Calculated properties

antiperovskite Pr3AlC in Pm-3m; DFT (r2SCAN); L* (CIELAB colour): 78; CIELAB a* (+ red, − green): -6; yellowness (b*): 1; CIELAB chroma: 6
Pd8AlSn2 in Immm; DFT (r2SCAN); L* (CIELAB colour): 82; CIELAB a* (+ red, − green): 0.00; yellowness (b*): 3; CIELAB chroma: 3
YbCu4Al8 in I4/mmm; DFT (r2SCAN); L* (CIELAB colour): 84; CIELAB a* (+ red, − green): 1; yellowness (b*): -3; CIELAB chroma: 4
SrPt2Sb2 in C2/m; DFT (r2SCAN); L* (CIELAB colour): 76; CIELAB a* (+ red, − green): -1; yellowness (b*): 9; CIELAB chroma: 9
PdNb4S8 in P63/mmc; DFT (r2SCAN); L* (CIELAB colour): 65; CIELAB a* (+ red, − green): -2; yellowness (b*): -6; CIELAB chroma: 7
NiRh2Te4 in Fd-3m; DFT (r2SCAN); L* (CIELAB colour): 77; CIELAB a* (+ red, − green): 3; yellowness (b*): -1; CIELAB chroma: 3
BaPtSn2Ge in I4mm; DFT (r2SCAN); L* (CIELAB colour): 79; CIELAB a* (+ red, − green): -2; yellowness (b*): -1; CIELAB chroma: 2
TaWMo in I4mm; DFT (r2SCAN); L* (CIELAB colour): 78; CIELAB a* (+ red, − green): 2; yellowness (b*): 0.00; CIELAB chroma: 2
Ca3ZrTa3N8 in R-3m; DFT (r2SCAN); L* (CIELAB colour): 57; CIELAB a* (+ red, − green): -2; yellowness (b*): -13; CIELAB chroma: 13
ScZr2C2 in Immm; DFT (r2SCAN); L* (CIELAB colour): 68; CIELAB a* (+ red, − green): 0.00; yellowness (b*): 2; CIELAB chroma: 2
SrCaPd10 in Pmmm; DFT (r2SCAN); L* (CIELAB colour): 83; CIELAB a* (+ red, − green): 1; yellowness (b*): 4; CIELAB chroma: 4
Y2CuAu3Ge4 in P-4m2; DFT (r2SCAN); L* (CIELAB colour): 79; CIELAB a* (+ red, − green): -1; yellowness (b*): 2; CIELAB chroma: 2
PtSc6S4 in Cmcm; DFT (r2SCAN); L* (CIELAB colour): 74; CIELAB a* (+ red, − green): 1; yellowness (b*): 19; CIELAB chroma: 19
SrPt2CuAl in I-4m2; DFT (r2SCAN); L* (CIELAB colour): 77; CIELAB a* (+ red, − green): 0.00; yellowness (b*): 3; CIELAB chroma: 3
SrAg5Al2 in Immm; DFT (r2SCAN); L* (CIELAB colour): 92; CIELAB a* (+ red, − green): -1; yellowness (b*): 8; CIELAB chroma: 8
ZrTi2PtN in P4/mmm; DFT (r2SCAN); L* (CIELAB colour): 75; CIELAB a* (+ red, − green): 0.00; yellowness (b*): 0.00; CIELAB chroma: 1
TiMnGa2 in P4/mmm; DFT (r2SCAN); L* (CIELAB colour): 75; CIELAB a* (+ red, − green): 1; yellowness (b*): 2; CIELAB chroma: 3
PtCuGa2 in P-1; DFT (r2SCAN); L* (CIELAB colour): 82; CIELAB a* (+ red, − green): 0.00; yellowness (b*): 5; CIELAB chroma: 5
Ti3Pd12Zn in P4/mmm; DFT (r2SCAN); L* (CIELAB colour): 84; CIELAB a* (+ red, − green): 4; yellowness (b*): 3; CIELAB chroma: 5
Sr3LaY3Te8 in R-3m; r²SCAN+rVV10; L* (CIELAB colour): 54; CIELAB a* (+ red, − green): -3; yellowness (b*): -11; CIELAB chroma: 12
LaPdZnGe2 in I-4m2; DFT (r2SCAN); L* (CIELAB colour): 75; CIELAB a* (+ red, − green): 0.00; yellowness (b*): -3; CIELAB chroma: 3
NbPd8Cu2 in C2/m; DFT (r2SCAN); L* (CIELAB colour): 85; CIELAB a* (+ red, − green): 1; yellowness (b*): 3; CIELAB chroma: 3
YMgRu in P21/c; DFT (r2SCAN); L* (CIELAB colour): 80; CIELAB a* (+ red, − green): 1; yellowness (b*): 0.00; CIELAB chroma: 1
FeCoGaAl in Pmmm; DFT (r2SCAN); L* (CIELAB colour): 74; CIELAB a* (+ red, − green): 3; yellowness (b*): 5; CIELAB chroma: 5
BaAgAu2Zn2 in P-3m1; DFT (r2SCAN); L* (CIELAB colour): 85; CIELAB a* (+ red, − green): -1; yellowness (b*): 6; CIELAB chroma: 6
Sc2Ru2C3 in C2/m; DFT (r2SCAN); L* (CIELAB colour): 75; CIELAB a* (+ red, − green): -1; yellowness (b*): 3; CIELAB chroma: 3
Hf3Co2Ru in P4/mmm; DFT (r2SCAN); L* (CIELAB colour): 73; CIELAB a* (+ red, − green): 1; yellowness (b*): -5; CIELAB chroma: 5
Mg3Pd4Zn4 in I4/mmm; DFT (r2SCAN); L* (CIELAB colour): 86; CIELAB a* (+ red, − green): 3; yellowness (b*): 15; CIELAB chroma: 16
Li3Tl2 in R-3m; DFT (r2SCAN); L* (CIELAB colour): 80; CIELAB a* (+ red, − green): 1; yellowness (b*): -3; CIELAB chroma: 3
Zr2TaSe6 in C2/m; r²SCAN+rVV10; L* (CIELAB colour): 71; CIELAB a* (+ red, − green): -2; yellowness (b*): 24; CIELAB chroma: 24
La2Au in C2/m; DFT (r2SCAN); L* (CIELAB colour): 87; CIELAB a* (+ red, − green): -2; yellowness (b*): 5; CIELAB chroma: 5
Sr3NiFe2O9 in P-3m1; r²SCAN+U; L* (CIELAB colour): 56; CIELAB a* (+ red, − green): 3; yellowness (b*): -21; CIELAB chroma: 21